Compound; System; Method; Remark; Result
amorphous ternary oxide containing indium and zinc in a mole ratio of 1 to 2; "In atom (bonded to 6 O; 3.86 Å from the defect) at interstitial H (charge -1; as a hydroxyl; nearest metals Zn at 2.3 Å, In at 2.4 Å, Zn at 2.5 Å, Zn at 2.6 Å and In at 3.1 Å)"; HSE06 on r2SCAN geometries; "such values missed their lab check, which had only other elements; a learned potential made the glass; it may ionize in a larger cell; metals trap two of the electrons, and in HSE06 such forms are almost never as stable as charge +1; includes a lasting rearrangement of the glass"; ¹¹⁵In C_Q -175 MHz
amorphous In-Ga oxide (In:Ga = 1:1); In atom (bonded to 6 O at 2.13 to 2.36 Å), defect-free, quenched sample 7; HSE06 on r2SCAN geometries; "such values missed their lab check, which had only other elements; a learned potential made the glass"; ¹¹⁵In C_Q -200 MHz
amorphous oxide with a metal composition of In:Ga:Zn = 10:1:1; "In atom (bonded to 5 O; 3.79 Å from the defect) at an O vacancy with one H 3.1 Å away (charge -1; as H on metal; the missing O was bonded to 4 In; the metals nearest to the vacant site are In at 1.7 Å, In at 1.9 Å, In at 2.2 Å, In at 3.1 Å and In at 3.7 Å)"; LAK on r2SCAN geometries; "such values missed their lab check, which had only other elements; a learned potential made the glass; it may ionize in a larger cell; metals trap two of the electrons, and in HSE06 such forms are almost never as stable as charge +1"; ¹¹⁵In C_Q 186 MHz
amorphous oxide with a metal composition of In:Ga:Zn = 2:1:3; "In atom (bonded to 4 O; 3.51 Å from the defect) at interstitial H (charge -1; as a hydroxyl; nearest metals Zn at 2.4 Å, Ga at 2.5 Å, Ga at 2.5 Å, Ga at 2.6 Å and Zn at 3.3 Å)"; LAK on r2SCAN geometries; "such values missed their lab check, which had only other elements; a learned potential made the glass; metals trap two of the electrons, and in HSE06 such forms are almost never as stable as charge +1; includes a lasting rearrangement of the glass; the sign means little, as η is near 1"; ¹¹⁵In C_Q 305 MHz
amorphous ternary oxide containing indium and zinc in a mole ratio of 5 to 1; "In atom (bonded to 5 O; to 6 O without the defect; 3.47 Å from the defect) at an O vacancy (charge +2; the missing O was bonded to 4 In; nearest metals In at 2.3 Å, In at 2.7 Å, In at 2.7 Å, In at 2.9 Å and In at 3.5 Å)"; HSE06 on r2SCAN geometries; "such values missed their lab check, which had only other elements; a learned potential made the glass; includes a lasting rearrangement of the glass; the sign means little, as η is near 1"; ¹¹⁵In C_Q 275 MHz
amorphous oxide with a metal composition of In:Ga:Zn = 1:4:1; "In atom (bonded to 6 O; 3.61 Å from the defect) at an O vacancy (charge +2; the missing O was bonded to 3 Ga; nearest metals Ga at 1.6 Å, Ga at 2.3 Å, Ga at 3.0 Å, Ga at 3.2 Å and Ga at 3.3 Å)"; LAK on r2SCAN geometries; "such values missed their lab check, which had only other elements; a learned potential made the glass; includes a lasting rearrangement of the glass; the sign means little, as η is near 1"; ¹¹⁵In C_Q 113 MHz
amorphous oxide with a metal composition of In:Ga:Zn = 4:1:1; "In atom (bonded to 5 O; 2.83 Å from the defect) at interstitial H (charge -1; as a hydroxyl; nearest metals In at 2.6 Å, In at 2.7 Å, In at 2.8 Å, Zn at 3.2 Å and In at 3.2 Å)"; r²SCAN; "such values missed their lab check, which had only other elements; a learned potential made the glass; it may ionize in a larger cell; metals trap two of the electrons, and in HSE06 such forms are almost never as stable as charge +1"; "¹¹⁵In C_Q 98 MHz; asymmetry parameter of the nuclear quadrupole interaction 0.76"
amorphous InGaZnO4 quenched at 3 K/ps; "In atom (bonded to 5 O; 3.53 Å from the defect) at interstitial H (charge -1; as H on metal; nearest metals In at 1.8 Å, Zn at 2.5 Å, Ga at 2.9 Å, In at 3.1 Å and Ga at 3.1 Å)"; HSE06 on r2SCAN geometries; "such values missed their lab check, which had only other elements; a learned potential made the glass; usually not the lowest form at this charge; includes a lasting rearrangement of the glass"; ¹¹⁵In C_Q -274 MHz
amorphous ternary oxide containing indium and zinc in a mole ratio of 2 to 1; "In atom (bonded to 5 O; to 6 O without the defect; 2.86 Å from the defect) at interstitial H (charge +1; as a hydroxyl; nearest metals Zn at 2.4 Å, In at 2.8 Å, In at 2.8 Å, In at 2.9 Å and In at 3.2 Å)"; r²SCAN; "such values missed their lab check, which had only other elements; a learned potential made the glass"; "¹¹⁵In C_Q -269 MHz; asymmetry parameter of the nuclear quadrupole interaction 0.72"
amorphous In-Ga oxide (In:Ga = 3:1); "In atom (bonded to 6 O; 2.41 Å from the defect) at interstitial H (charge +1; as a hydroxyl; nearest metals In at 2.4 Å, In at 2.4 Å, In at 2.8 Å, In at 2.9 Å and In at 2.9 Å)"; r²SCAN; "such values missed their lab check, which had only other elements; a learned potential made the glass"; "¹¹⁵In C_Q 207 MHz; asymmetry parameter of the nuclear quadrupole interaction 0.51"
amorphous ternary oxide containing indium and gallium in a mole ratio of 2 to 1; "In atom (bonded to 5 O; 2.78 Å from the defect) at interstitial H (charge -1; as H on metal; nearest metals Ga at 1.7 Å, In at 2.2 Å, In at 2.8 Å, Ga at 2.9 Å and Ga at 3.1 Å)"; LAK on r2SCAN geometries; "such values missed their lab check, which had only other elements; a learned potential made the glass; the structure isn't a minimum in HSE06; usually not the lowest form at this charge; the sign means little, as η is near 1"; ¹¹⁵In C_Q 230 MHz
amorphous oxide with a metal composition of In:Ga:Zn = 3:2:1; "In atom (bonded to 6 O; 3.39 Å from the defect) at an O vacancy (charge +2; the missing O was bonded to 1 In and 2 Ga; nearest metals In at 2.3 Å, Ga at 2.3 Å, Ga at 2.4 Å, In at 2.9 Å and In at 3.4 Å)"; r²SCAN; "such values missed their lab check, which had only other elements; a learned potential made the glass; includes a lasting rearrangement of the glass"; "¹¹⁵In C_Q -81 MHz; asymmetry parameter of the nuclear quadrupole interaction 0.38"
amorphous ternary oxide containing indium and zinc in a mole ratio of 1 to 1; "In atom (bonded to 6 O; 3.85 Å from the defect) at an O vacancy holding one H (charge +1; as H on metal; the missing O was bonded to 1 In and 2 Zn; nearest metals Zn at 1.8 Å, In at 2.1 Å, Zn at 2.4 Å, Zn at 3.4 Å and Zn at 3.5 Å)"; r²SCAN; "such values missed their lab check, which had only other elements; a learned potential made the glass; the structure isn't a minimum in HSE06"; "¹¹⁵In C_Q -192 MHz; asymmetry parameter of the nuclear quadrupole interaction 0.65"
amorphous oxide with a metal composition of In:Ga:Zn = 3:1:2; "In atom (with a share of the trapped electrons; neighbours O at 2.13, 2.14, 2.19 and 2.24 Å; nearest metal In at 2.78 Å; 2.05 Å from the defect) at an O vacancy (charge 0; the missing O was bonded to 3 In and 1 Ga; nearest metals In at 1.9 Å, In at 2.1 Å, In at 2.3 Å, Ga at 2.9 Å and Zn at 3.3 Å)"; r²SCAN; "such values missed their lab check, which had only other elements; a learned potential made the glass"; "¹¹⁵In C_Q -160 MHz; asymmetry parameter of the nuclear quadrupole interaction 0.53"
amorphous-phase In2O3; "In atom (bonded to 6 O; 3.14 Å from the defect) at interstitial H (charge +1; as a hydroxyl; nearest metals In at 2.5 Å, In at 2.6 Å, In at 2.7 Å, In at 2.8 Å and In at 3.0 Å)"; HSE06 on r2SCAN geometries; "such values missed their lab check, which had only other elements; a learned potential made the glass"; ¹¹⁵In C_Q 200 MHz
amorphous oxide with a metal composition of In:Ga:Zn = 5:1:6; "In atom (with a share of the trapped electrons; neighbours O at 2.15, 2.17, 2.18, 2.22 and 2.29 Å; nearest metal In at 2.94 Å; 1.89 Å from the defect) at an O vacancy with one H 2.5 Å away (charge -1; as H on metal; the missing O was bonded to 2 In and 2 Zn; the metals nearest to the vacant site are In at 1.6 Å, In at 1.9 Å, In at 2.5 Å, Zn at 2.5 Å and Zn at 2.8 Å)"; LAK on r2SCAN geometries; "such values missed their lab check, which had only other elements; a learned potential made the glass; it may ionize in a larger cell; metals trap two of the electrons, and in HSE06 such forms are almost never as stable as charge +1; includes a lasting rearrangement of the glass"; "¹¹⁵In C_Q 96 MHz; asymmetry parameter of the nuclear quadrupole interaction 0.65"
amorphous oxide with a metal composition of In:Ga:Zn = 2:3:1; "In atom (bonded to 6 O; 2.78 Å from the defect) at interstitial H (charge +1; as a hydroxyl; nearest metals Ga at 2.5 Å, In at 2.6 Å, In at 2.6 Å, In at 2.8 Å and Zn at 3.2 Å)"; LAK on r2SCAN geometries; "such values missed their lab check, which had only other elements; a learned potential made the glass; includes a lasting rearrangement of the glass; the sign means little, as η is near 1"; ¹¹⁵In C_Q -209 MHz
amorphous oxide with a metal composition of In:Ga:Zn = 1:1:4; "In atom (bonded to 4 O; 3.53 Å from the defect) at an O vacancy holding two H (charge +2; as one H on metal and a hydroxyl; the missing O was bonded to 1 In, 1 Ga and 2 Zn; nearest metals Ga at 1.9 Å, Zn at 2.0 Å, In at 2.6 Å, Ga at 3.3 Å and Zn at 3.5 Å)"; LAK on r2SCAN geometries; "such values missed their lab check, which had only other elements; a learned potential made the glass; the structure isn't a minimum in HSE06"; ¹¹⁵In C_Q -173 MHz
amorphous oxide with a metal composition of In:Ga:Zn = 1:3:2; "In atom (bonded to 5 O; 3.84 Å from the defect) at an O vacancy (charge +2; the missing O was bonded to 2 Ga; nearest metals Ga at 1.6 Å, Ga at 2.7 Å, Zn at 2.8 Å, Ga at 3.1 Å and In at 3.5 Å)"; HSE06 on r2SCAN geometries; "such values missed their lab check, which had only other elements; a learned potential made the glass; includes a lasting rearrangement of the glass"; ¹¹⁵In C_Q -211 MHz
amorphous In-Zn oxide (In:Zn = 1:5); "In atom (bonded to 5 O; to 4 O without the defect; 2.88 Å from the defect) at interstitial H (charge +1; as a hydroxyl; nearest metals Zn at 2.4 Å, Zn at 2.4 Å, Zn at 2.5 Å, In at 2.7 Å and Zn at 2.7 Å)"; r²SCAN; "such values missed their lab check, which had only other elements; a learned potential made the glass"; "¹¹⁵In C_Q -281 MHz; asymmetry parameter of the nuclear quadrupole interaction 0.81"
amorphous ternary oxide containing indium and gallium in a mole ratio of 1 to 2; "In atom (bonded to 6 O; 3.50 Å from the defect) at an O vacancy holding one H (charge -1; as H on metal; the missing O was bonded to 3 Ga; nearest metals Ga at 2.0 Å, Ga at 2.0 Å, Ga at 2.6 Å, In at 3.2 Å and Ga at 3.3 Å)"; LAK on r2SCAN geometries; "such values missed their lab check, which had only other elements; a learned potential made the glass; metals trap two of the electrons, and in HSE06 such forms are almost never as stable as charge +1; the sign means little, as η is near 1"; ¹¹⁵In C_Q -276 MHz
amorphous oxide with a metal composition of In:Ga:Zn = 5:1:3; "In atom (bonded to 6 O; to 5 O without the defect; 2.70 Å from the defect) at interstitial H (charge -1; as a hydroxyl; nearest metals Zn at 2.4 Å, Zn at 2.5 Å, In at 2.7 Å, In at 3.0 Å and Zn at 3.1 Å)"; HSE06 on r2SCAN geometries; "such values missed their lab check, which had only other elements; a learned potential made the glass; it may ionize in a larger cell; metals trap two of the electrons, and in HSE06 such forms are almost never as stable as charge +1"; ¹¹⁵In C_Q -116 MHz